DFT results

4H-SiC, interstitial fluorine atom complexed with a boron atom occupying a silicon lattice site (Fᵢ–B(Si)), 4H polytype, charge -1, spin 1/2, on the quasi-cubic site of Si, about C1 symmetry, nucleus: F with 1 B at 1.39 Å, part of the defect, 1.9 Å from the atom with the most spin; PBEsol on HSE06 geometries (remark: this charge is never the stable one); spin density integrated over the atom's Voronoi cell 0.079 electrons
C (space group Fd-3m), S on C's site, charge +1, spin 1/2, about C3v symmetry, nucleus: C with 4 C at 1.54 to 1.56 Å, 2.94 Å from the atom with the most spin, mean of 3 alike; r2SCAN on HSE06 geometries; spin density integrated over the atom's Voronoi cell 0.008 electrons
zinc blende InP, indium-site vacancy complexed with a sulfur atom occupying a phosphorus lattice site (V(In)–S(P)), charge 0, spin 1, about Cs symmetry, nucleus: In with 4 P at 2.54 to 2.56 Å, 2.55 Å from the atom with the most spin, mean of 2 alike; hybrid DFT (HSE06) (remark: the ground state is unsure); spin density integrated over the atom's Voronoi cell 0.003 electrons; spin-up minus spin-down s occupation in the atom's PAW sphere -0.005 electrons; p-projected spin magnetization within the atom's PAW sphere -0.005 electrons; d-projected spin magnetization within the atom's PAW sphere 0.009 electrons
HfZrO4 (space group Pc), F on O's site next to N on O's site, polar orthorhombic phase, Hf and Zr in alternate (001) planes, charge -1, spin 1/2, on the O site with 1 Hf and 2 Zr at a mean 2.11 Å and the O site with 2 Hf and 2 Zr at a mean 2.19 Å, about C1 symmetry, nucleus: Zr with 7 O at 2.08 to 2.21 Å, 3.31 Å from the atom with the most spin; hybrid DFT (HSE06); spin density integrated over the atom's Voronoi cell 0.102 electrons; spin-up minus spin-down s occupation in the atom's PAW sphere 0.007 electrons; d-projected spin magnetization within the atom's PAW sphere 0.073 electrons
ferroelectric orthorhombic HfO₂, oxygen-site vacancy complexed with a silicon atom occupying a hafnium lattice site (V(O)–Si(Hf)), charge -1, spin 1/2, on the O site with 3 Hf at a mean 2.10 Å, about C1 symmetry, nucleus: Si with 2 O at 1.74 to 1.75 Å, part of the defect and with the most spin; hybrid DFT (HSE06) (remark: the electron may be partly the host's own); spin density integrated over the atom's Voronoi cell 0.494 electrons; spin-up minus spin-down s occupation in the atom's PAW sphere 0.077 electrons; p-projected spin magnetization within the atom's PAW sphere 0.163 electrons; d-projected spin magnetization within the atom's PAW sphere 0.003 electrons
zircon-type HfSiO₄, phosphorus atom occupying a silicon lattice site complexed with a phosphorus atom occupying a silicon lattice site (P(Si)–P(Si)), charge +1, spin 1/2, about C1 symmetry, nucleus: P with 4 O at 1.60 to 1.68 Å, part of the defect and with the most spin; PBEsol on HSE06 geometries (remark: this charge is never the stable one); spin density integrated over the atom's Voronoi cell 0.441 electrons
diamond cubic Si, indium at a substitutional site complexed with gold at a substitutional site (In(Si)–Au(Si)), charge +1, spin 1/2, about Cs symmetry, nucleus: Au with 3 Si at 2.40 to 2.43 Å and 1 In at 2.73 Å, part of the defect, 2.4 Å from the atom with the most spin; hybrid DFT (HSE06); spin density integrated over the atom's Voronoi cell 0.140 electrons; spin-up minus spin-down s occupation in the atom's PAW sphere -0.003 electrons; p-projected spin magnetization within the atom's PAW sphere 0.079 electrons; d-projected spin magnetization within the atom's PAW sphere 0.019 electrons
diamond-cubic Ge (space group Fd-3m), nitrogen at a substitutional site complexed with carbon at a substitutional site (N(Ge)–C(Ge)), at the measured lattice, charge 0, spin 1/2, about C3v symmetry, nucleus: Ge with 4 Ge at 2.45 Å, 5.78 Å from the atom with the most spin, mean of 3 alike; DD-PBE0 on HSE06 geometries; spin density integrated over the atom's Voronoi cell 0.014 electrons
hexagonal La₂O₃, oxygen-site vacancy complexed with a fluorine atom occupying an oxygen lattice site (V(O)–F(O)), charge -1, spin 1, on the O site with 6 La at a mean 2.73 Å and the O site with 4 La at a mean 2.39 Å, about Cs symmetry, nucleus: La with 6 O at 2.38 to 2.85 Å, 3.68 Å from the atom with the most spin; r2SCAN on HSE06 geometries; spin density integrated over the atom's Voronoi cell 0.093 electrons
w-AlN, interstitial hydrogen atom complexed with a zirconium atom occupying an aluminum lattice site (Hᵢ–Zr(Al)), charge +1, spin 1/2, about Cs symmetry, nucleus: Al with 4 N at 1.88 to 1.90 Å, 3.92 Å from the atom with the most spin, mean of 2 alike; DD-PBE0 on HSE06 geometries (remark: this charge is never the stable one); spin density integrated over the atom's Voronoi cell 0.013 electrons
alpha-quartz SiO₂, rhenium atom occupying a silicon lattice site (Re(Si)), charge 0, spin 1/2, about C2 symmetry, nucleus: Re with 4 O at 1.86 to 1.89 Å, part of the defect and with the most spin; DD-PBE0 on HSE06 geometries; spin density integrated over the atom's Voronoi cell 0.755 electrons
monoclinic ZrO2 (space group P21/c), F on O's site next to Ti on Zr's site, charge 0, spin 1/2, on the O site with 3 Zr at a mean 2.09 Å, about C1 symmetry, nucleus: Zr with 7 O at 2.07 to 2.26 Å, 3.41 Å from the atom with the most spin; r2SCAN on HSE06 geometries; spin density integrated over the atom's Voronoi cell 0.007 electrons
rutile TiO₂, ruthenium atom occupying a titanium lattice site (Ru(Ti)), charge -1, spin 1/2, about D2h symmetry, nucleus: Ti with 6 O at 1.94 to 2.01 Å, 3.57 Å from the atom with the most spin, mean of 4 alike; DD-PBE0 on HSE06 geometries; spin density integrated over the atom's Voronoi cell 0.009 electrons
zinc blende GaP (space group F-43m), magnesium atom occupying a gallium lattice site complexed with a cadmium atom occupying a gallium lattice site (Mg(Ga)–Cd(Ga)), charge -1, spin 1/2, about Cs symmetry, nucleus: P with 3 Ga at 2.33 to 2.35 Å and 1 Cd at 2.52 Å, 3.92 Å from the atom with the most spin; r2SCAN on HSE06 geometries; spin density integrated over the atom's Voronoi cell 0.130 electrons
wurtzite GaN, interstitial fluorine atom complexed with an indium atom occupying a gallium lattice site (Fᵢ–In(Ga)), charge 0, spin 1/2, about C1 symmetry, nucleus: Ga with 4 N at 1.90 to 1.93 Å, 1.9 Å from the atom with the most spin; hybrid DFT (HSE06) (remark: this charge is never the stable one); spin density integrated over the atom's Voronoi cell -0.005 electrons; spin-up minus spin-down s occupation in the atom's PAW sphere -0.006 electrons; p-projected spin magnetization within the atom's PAW sphere -0.012 electrons; d-projected spin magnetization within the atom's PAW sphere 0.010 electrons
periclase (MgO), oxygen-site vacancy complexed with a titanium atom occupying a magnesium lattice site (V(O)–Ti(Mg)), charge +1, spin 1/2, about C2v symmetry, nucleus: Ti with 5 O at 2.01 to 2.13 Å, part of the defect and with the most spin; PBEsol on HSE06 geometries; spin density integrated over the atom's Voronoi cell 0.863 electrons
β-Ga2O3 (space group C2/m), Li on Ga's site next to Zr on Ga's site, charge 0, spin 1/2, on the Ga site with 4 O at a mean 1.84 Å and the Ga site with 6 O at a mean 2.00 Å, about C1 symmetry, nucleus: Ga with 4 O at 1.83 to 1.86 Å, 3.28 Å from the atom with the most spin; PBEsol on HSE06 geometries; spin density integrated over the atom's Voronoi cell -0.001 electrons
zircon (ZrSiO₄), interstitial hydrogen atom complexed with an oxygen-site vacancy (Hᵢ–V(O)), charge -2, spin 1/2, about C1 symmetry, nucleus: Zr with 1 H at 2.02 Å and 7 O at 2.11 to 2.33 Å, 3.15 Å from the atom with the most spin; DD-PBE0 on HSE06 geometries; spin density integrated over the atom's Voronoi cell 0.194 electrons
β-Si3N4 (space group P63/m), Mg on Si's site next to Si on N's site, charge 0, spin 1/2, on the N site with 3 Si at a mean 1.73 Å, about Cs symmetry, nucleus: Si with 3 N at 1.75 to 1.76 Å, with the most spin; hybrid DFT (HSE06); spin density integrated over the atom's Voronoi cell 0.274 electrons; spin-up minus spin-down s occupation in the atom's PAW sphere 0.068 electrons; p-projected spin magnetization within the atom's PAW sphere 0.094 electrons; d-projected spin magnetization within the atom's PAW sphere 0.008 electrons
alpha-Al₂O₃ (space group R-3c), sodium atom occupying an aluminum lattice site (Na(Al)), charge +1, spin 3/2, about C3 symmetry, nucleus: Al with 6 O at 1.83 to 2.00 Å, 1.86 Å from the atom with the most spin, mean of 3 alike; r2SCAN on HSE06 geometries (remark: the ground state is unsure); spin density integrated over the atom's Voronoi cell -0.004 electrons